{"formula": "hexagonal CrBa3N3", "sg": "P63/m, hexagonal", "case": "conduction-band electrons", "xc": "r²SCAN + SOC", "remark": "The undoped crystal's own electrons and holes change the coefficient by 10 μV/K or more up to 10²⁰ per cm³ at 300 K, up to 10²¹ at 600 K and up to 10²¹ at 900 K, and the second set's often at heavier doping and lower temperature too. Those values hang on the overlap, and on giving electrons and holes the same relaxation time. r2SCAN can close a real gap. HSE06 gives these bands no gap", "maximum power factor divided by relaxation time at 300 K [×10¹⁰ W/(m K² s)]": 0.64, "maximum power factor divided by relaxation time at 600 K [×10¹⁰ W/(m K² s)]": 1.4, "maximum power factor divided by relaxation time at 900 K [×10¹⁰ W/(m K² s)]": 2.5}
{"formula": "trigonal CeCs2Cl6", "sg": "P-3m1, trigonal", "case": "conduction-band electrons", "xc": "HSE06 + SOC", "remark": "The electrons are so heavy that they may hop rather than move in bands, which the calculation assumes", "maximum power factor divided by relaxation time at 300 K [×10¹⁰ W/(m K² s)]": 1.3, "maximum power factor divided by relaxation time at 600 K [×10¹⁰ W/(m K² s)]": 0.71, "maximum power factor divided by relaxation time at 900 K [×10¹⁰ W/(m K² s)]": 0.50}
{"formula": "BiGa2O2(AsO4)", "sg": "C2/c", "case": "holes", "xc": "HSE06 + SOC", "maximum power factor divided by relaxation time at 300 K [×10¹⁰ W/(m K² s)]": 9.6, "maximum power factor divided by relaxation time at 600 K [×10¹⁰ W/(m K² s)]": 18, "maximum power factor divided by relaxation time at 900 K [×10¹⁰ W/(m K² s)]": 23}
{"formula": "Y2O2(CN2)", "sg": "P63/mmc", "case": "electrons", "xc": "r²SCAN + SOC", "peak thermoelectric power factor per relaxation time at 300 K for a thermopower magnitude of 100 μV/K or more [×10¹⁰ W/(m K² s)]": 4.1, "peak thermoelectric power factor per relaxation time at 600 K for a thermopower magnitude of 100 μV/K or more [×10¹⁰ W/(m K² s)]": 19}